Simulation summary

* gaseous ZnPh2, name: diphenylzinc: r2SCAN-D4//ωB97X-D3(BJ) (remark: not checked against measurements) adiabatic ionization potential 8.23 eV
* interstitial O in amorphous In-Zn oxide (In:Zn = 5:1), mean over sites: HISS (remark: a learned potential made the glass; not checked against measurements, and a related check on crystals missed) (0/2-) transition level below the conduction band 0.86 eV, (0/2-) transition level above the valence band 1.92 eV
* surface reaction CH2C(O)O* + O* ⟶ CHC(O)O* + OH* on the Mo(110) slab: rev-vdW-DF2 (remark: this method missed its lab check) activation energy E_a (reference: reactants adsorbed separately) 1.61 eV
* β-Si3N4(0001) with 6.0 OH and 6.0 NH per nm², carrying the product of O-H* + Ru(tmm)(CO)3 → O-Ru(CO)3(tmm·H)*, H2 adsorbed, 1.50 nm² cell: transition-state theory on rev-vdW-DF2//r2SCAN+rVV10 (remark: not checked against measurements; the slab has a lower form) log10(k_des/s⁻¹) for molecular desorption at 150 °C 12.9, log10(k_des/s⁻¹) for molecular desorption at 250 °C 12.9, log10(k_des/s⁻¹) for molecular desorption at 350 °C 12.8, log10(k_des/s⁻¹) for molecular desorption at 450 °C 12.8
* arsenic dangling bond (backed by two gallium atoms and one indium atom) with added hydrogen near the interface of In0.5Ga0.5As(110) with Al2O3, 0.6 Å into the In0.5Ga0.5As from interface 1, the upper (110) face of In0.5Ga0.5As against Al2O3: hybrid DFT (HSE06) (remark: one site in one model) net spin magnetic moment in charge state 0 0.00 Bohr magnetons
* Co substituting for Ru at the Σ3 (111)[1-10] symmetric tilt grain boundary in CsCl-type RuAl, 6.49 solute atoms per nm²: DFT (PBEsol) (remark: the functionals differ on the solute's moment) Co solute magnetic moment 0.00 Bohr magnetons
* Er-doped, O-deficient tetragonal ZrO2 (P42/nmc) with Er on 18.8% of cation sites and compensating vacancies on 4.69% of O sites, stress-free, one quasi-random Zr26Er6O61 cell: r2SCAN+rVV10 (remark: nearer to cubic than to tetragonal) average AIM (Bader) charge of Er 2.23 e, average AIM (Bader) charge of Zr 2.69 e, average AIM (Bader) charge of O -1.36 e
* CSi [F-43m], Tl on Si's site at the intrinsic stacking fault on (111), charge -1, relative to its site in the bulk on the polar fault's lower-energy side: HSE06 on r2SCAN geometries (VASP) (remark: not checked against measurements; uncertain by about 0.01 eV from the potential step across the fault) relative energy of the site with local hexagonal stacking 0.3 Å from the fault midplane on the cation-face side 0.104 eV, relative energy of the site in a hexagonally stacked layer 2.2 Å from the fault centre towards the anion-terminated face -0.034 eV